We ran transition-state theory on r²SCAN+rVV10 (no better than guessing on published processes) on the initial uptake of MoO2Br2 with no inhibitor on clean Mo(110) vs. a-Si3N4, σ(NH2) = 4.3 nm⁻², σ(NH) = 4.3 nm⁻² (precursor partial pressure 10 Pa) (remark: this method missed its lab check on sticking probabilities; first steps on ideal surfaces, not a film's selectivity; one patch of a glass that a learned potential made; the slab has a lower form; this approach missed its lab check on selectivity; uptake on Mo(110) may be too high) and found that its decadic logarithm of the uptake rate ratio r(Mo(110))/r(Si3N4) at 250 °C is 0.0, its decadic logarithm of the uptake rate ratio r(Mo(110))/r(Si3N4) at 400 °C is 0.0 and its decadic logarithm of the uptake rate ratio r(Mo(110))/r(Si3N4) at 550 °C is 0.2.